La5Sn3Se (P63/mcm)
functional: DFT (r2SCAN)
E_f: -1.2 eV per atom

trigonal GdK3Nb2O8 (P-3m1, No. 164)
functional: hybrid DFT (HSE06)
theoretical band gap: 5.8 eV

rock-salt lead polonide
functional: r2SCAN+rVV10 shifted to the HSE06 gap
direct-transition absorption coefficient α(589 nm): 160 per μm
ideal PCE at 0.5 μm absorber thickness (direct transitions only): 18.5 %

scheelite-type silver pertechnetate
functional: DFT (r2SCAN)
electron occupation of the 4d subshell per silver atom: 9.8
centroid of the occupied Ag 4d PDOS (E_VBM = 0): -0.97 eV
electron occupation of the 4d subshell per technetium atom: 4.2
centroid of the occupied Tc 4d PDOS (E_VBM = 0): -5.44 eV
electron occupation of the 2p subshell per oxygen atom: 4.7
centroid of the occupied O 2p PDOS (E_VBM = 0): -3.26 eV

Sc5TiIr6 (Immm)
functional: DFT (r2SCAN)
theoretical band gap: 0.0 eV

VSb4O12 (P1)
functional: r2SCAN+U
stiffness coefficient c24: -17.5 GPa
stiffness coefficient c25: 2.1 GPa
stiffness coefficient c26: 21.8 GPa
stiffness coefficient c34: -18.0 GPa
stiffness coefficient c35: 4.2 GPa
stiffness coefficient c36: -16.2 GPa

monoclinic FeInLa2O6 (P21/c, No. 14)
functional: hybrid DFT (HSE06)
theoretical direct gap Eg^dir: 3.51 eV

rhombohedral PdRh4Ru2 (R-3m, No. 166)
functional: DFT (r2SCAN)
hyperbolic spectral bandwidth Δ(ħω): 0.00 eV
avg. Im ε_inter for λ from 800 to 2500 nm: 103

orthorhombic IrNiRhSc (Pmmm, No. 47)
functional: DFT (r2SCAN)
average Sc Bader charge: 1.59 e
average Ni Bader charge: -0.10 e
average Rh Bader charge: -0.57 e
average Ir Bader charge: -0.93 e

tetragonal Mg2PdPt3Si4 (P-4m2, No. 115)
functional: DFT (r2SCAN)
reflectance at 450 nm: 53 %
reflectance at 550 nm: 56 %
reflectance at 633 nm: 56 %
reflectance at 650 nm: 55 %

monoclinic CaCl3Cu (C2/c, No. 15)
functional: r2SCAN+rVV10
distance between the nearest copper and chlorine atoms: 2.25 Å
distance between the nearest calcium and chlorine atoms: 2.71 Å

orthorhombic HgPuRh (Cmcm, No. 63)
functional: DFT (r2SCAN)
ωp: 1.81 eV
Fermi-surface rms average of vF: 1.49 ×10⁵ m/s
ρλ: 28.2 ×10⁻¹⁶ Ω m²
plasma frequency along the direction where it is lowest: 1.57 eV
maximum plasma frequency: 2.08 eV
figure of merit ρλ along the optimal transport axis: 23.9 ×10⁻¹⁶ Ω m²